DFT results

HI/Mo(110), clean surface, coverage 0.89 per nm², intact
functional: rev-vdW-DF2
remark: at best metastable, as a reacted form is lower in r2SCAN+rVV10
shortest bond from adsorbate I to surface Mo: 2.81 Å